crystal  symmetry  theory  density of electronic states g(E) within roughly 0.4 eV on either side of the Fermi level [states/eV per atom]
Pt$_3$Ta$_5$  Cmmm  r²SCAN  0.708